First-principles data

hexagonal lanthanum oxide (space group P-3m1), Sr_La-Y_La complex, charge 0, spin 1/2, about C1 symmetry, nucleus: Sr with 7 O at 2.42 to 2.88 Å, part of the defect, 2.72 Å from the atom with the most spin by PBEsol on HSE06 geometries (remark: a lower, rearranged state exists; the isotropic part lacks core polarization) → a_iso(⁸⁷Sr) 4.46 MHz, b(⁸⁷Sr) (hyperfine convention A∥ = a + 2b) 0.26 MHz